Computed values

Q: What does phonons alone in r²SCAN, at 300 K give for scandium zirconium nitride (ScZr3N4) in Pm-3m (spin-orbit: if heavy)?
A: The ρph(300 K) from r2SCAN with any SOC correction is 12.72 uOhm cm and the r2SCAN electron mean free path at room temperature, including any spin-orbit correction is 6.7 nm.

Q: What does the Boltzmann equation for a metal (on r²SCAN's electron-phonon coupling, with PBEsol's spin-orbit correction) give for TaMoCN in Pmm2 (spin-orbit: if heavy)?
A: The ρph(300 K) from r2SCAN with any SOC correction is 18.13 uOhm cm, the minimum over directions of the phonon-limited resistivity ρ at room temperature (r2SCAN, with SOC correction if any) is 14.99 uOhm cm, the r2SCAN electrical resistivity anisotropy ratio (max/min, including any SOC correction) is 1.67, the r2SCAN electron mean free path at room temperature, including any spin-orbit correction is 36.4 nm, the τ_Drude (300 K, r2SCAN, SOC-corrected where applicable) is 71.3 fs and the electrical resistivity of a square nanowire 8 nm wide at room temperature (r2SCAN, with any SOC correction) is 62.7 uOhm cm.

Task: estimate the phonons alone in r²SCAN, at 300 K result for Mg2InH2 in I4/mmm (spin-orbit: if heavy).
Answer: ρph(300 K) from r2SCAN with any SOC correction 9.37 uOhm cm and r2SCAN electron mean free path at room temperature, including any spin-orbit correction 15.9 nm

Task: estimate the phonons alone in r²SCAN, at 300 K result for the Sr-Ni-Cu compound Sr4NiCu3 in P-6m2 (spin-orbit: if heavy).
Answer: ρph(300 K) from r2SCAN with any SOC correction 15.07 uOhm cm and r2SCAN electron mean free path at room temperature, including any spin-orbit correction 15.5 nm

Task: estimate the the Boltzmann equation for a metal (on r²SCAN's electron-phonon coupling, with PBEsol's spin-orbit correction) result for hafnium tin boride (Hf2SnB) in P6_3/mmc (spin-orbit: if heavy).
Answer: ρph(300 K) from r2SCAN with any SOC correction 15.52 uOhm cm, minimum over directions of the phonon-limited resistivity ρ at room temperature (r2SCAN, with SOC correction if any) 11.42 uOhm cm, r2SCAN electrical resistivity anisotropy ratio (max/min, including any SOC correction) 4.83, r2SCAN electron mean free path at room temperature, including any spin-orbit correction 13.7 nm, Drude scattering time τ at room temperature 17.9 fs and electrical resistivity of a square nanowire 8 nm wide at room temperature (r2SCAN, with any SOC correction) 23.8 uOhm cm

Q: What does phonons alone in r²SCAN, at 300 K give for scandium zirconium nitride (Sc2ZrN3) in Immm (spin-orbit: if heavy)?
A: The ρph(300 K) from r2SCAN with any SOC correction is 11.18 uOhm cm and the r2SCAN electron mean free path at room temperature, including any spin-orbit correction is 12.9 nm.

Q: What does the Boltzmann equation for a metal (on r²SCAN's electron-phonon coupling, with PBEsol's spin-orbit correction) give for sodium barium copper antimonide (NaBaCu2Sb2) in P-3m1 (spin-orbit: if heavy)?
A: The ρph(300 K) from r2SCAN with any SOC correction is 23.66 uOhm cm, the smallest principal value of the phonon-limited resistivity tensor at room temperature is 16.52 uOhm cm, the resistivity anisotropy ρ_max/ρ_min is 10.58, the r2SCAN electron mean free path at room temperature, including any spin-orbit correction is 11.2 nm, the τ_Drude (300 K, r2SCAN, SOC-corrected where applicable) is 17.3 fs and the electrical resistivity of a square nanowire 8 nm wide at room temperature (r2SCAN, with any SOC correction) is 30.8 uOhm cm.

Q: What does the Boltzmann equation for a metal (on r²SCAN's electron-phonon coupling, with PBEsol's spin-orbit correction) give for the Hf-Zn-Al compound HfZn2Al in P4/mmm (spin-orbit: if heavy)?
A: The ρph(300 K) from r2SCAN with any SOC correction is 10.68 uOhm cm, the minimum over directions of the phonon-limited resistivity ρ at room temperature (r2SCAN, with SOC correction if any) is 10.10 uOhm cm, the r2SCAN electrical resistivity anisotropy ratio (max/min, including any SOC correction) is 1.19, the r2SCAN electron mean free path at room temperature, including any spin-orbit correction is 15.7 nm, the τ_Drude (300 K, r2SCAN, SOC-corrected where applicable) is 17.0 fs and the electrical resistivity of a square nanowire 8 nm wide at room temperature (r2SCAN, with any SOC correction) is 27.0 uOhm cm.

Task: estimate the phonons alone in r²SCAN, at 300 K result for Ti2SiC MAX phase (spin-orbit: if heavy).
Answer: ρph(300 K) from r2SCAN with any SOC correction 17.63 uOhm cm and r2SCAN electron mean free path at room temperature, including any spin-orbit correction 7.8 nm

Q: What does the Boltzmann equation for a metal (on r²SCAN's electron-phonon coupling, with PBEsol's spin-orbit correction) give for Hf2InC MAX phase (spin-orbit: if heavy)?
A: The ρph(300 K) from r2SCAN with any SOC correction is 13.03 uOhm cm, the minimum over directions of the phonon-limited resistivity ρ at room temperature (r2SCAN, with SOC correction if any) is 9.42 uOhm cm, the r2SCAN electrical resistivity anisotropy ratio (max/min, including any SOC correction) is 5.90, the r2SCAN electron mean free path at room temperature, including any spin-orbit correction is 16.1 nm, the Drude scattering time τ at room temperature is 22.2 fs and the electrical resistivity of a square nanowire 8 nm wide at room temperature (r2SCAN, with any SOC correction) is 18.6 uOhm cm.

Q: What does phonons alone in r²SCAN, at 300 K give for C40 TiSi2 in P6_222 (spin-orbit: if heavy)?
A: The ρph(300 K) from r2SCAN with any SOC correction is 13.69 uOhm cm and the r2SCAN electron mean free path at room temperature, including any spin-orbit correction is 9.7 nm.

Task: estimate the phonons alone in r²SCAN, at 300 K result for ScGeSe in P4/nmm (spin-orbit: if heavy).
Answer: ρph(300 K) from r2SCAN with any SOC correction 24.46 uOhm cm and r2SCAN electron mean free path at room temperature, including any spin-orbit correction 6.7 nm

Q: What does the Boltzmann equation for a metal (on r²SCAN's electron-phonon coupling, with PBEsol's spin-orbit correction) give for inverse perovskite Ca3TlN (spin-orbit: if heavy)?
A: The ρph(300 K) from r2SCAN with any SOC correction is 47.96 uOhm cm, the minimum over directions of the phonon-limited resistivity ρ at room temperature (r2SCAN, with SOC correction if any) is 47.96 uOhm cm, the r2SCAN electrical resistivity anisotropy ratio (max/min, including any SOC correction) is 1.00, the r2SCAN electron mean free path at room temperature, including any spin-orbit correction is 4.9 nm, the Drude scattering time τ at room temperature is 11.3 fs and the electrical resistivity of a square nanowire 8 nm wide at room temperature (r2SCAN, with any SOC correction) is 60.9 uOhm cm.

Q: What does phonons alone in r²SCAN, at 300 K give for Sc5B4N3 in P-3m1 (spin-orbit: if heavy)?
A: The ρph(300 K) from r2SCAN with any SOC correction is 20.85 uOhm cm and the r2SCAN electron mean free path at room temperature, including any spin-orbit correction is 13.0 nm.

Task: estimate the phonons alone in r²SCAN, at 300 K result for the Sc-Tc-Ni compound Sc2TcNi in Fm-3m (spin-orbit: if heavy).
Answer: ρph(300 K) from r2SCAN with any SOC correction 8.38 uOhm cm and r2SCAN electron mean free path at room temperature, including any spin-orbit correction 11.7 nm

Q: What does phonons alone in r²SCAN, at 300 K give for potassium lanthanum selenide (KLa3Se4) in R-3m (spin-orbit: if heavy)?
A: The ρph(300 K) from r2SCAN with any SOC correction is 74.29 uOhm cm and the r2SCAN electron mean free path at room temperature, including any spin-orbit correction is 4.2 nm.